ordered Al0.5In0.5Sc (Pmmm) by HSE12s → isotropic aggregate VS 3.443 km/s, θD from elastic constants 411.0 K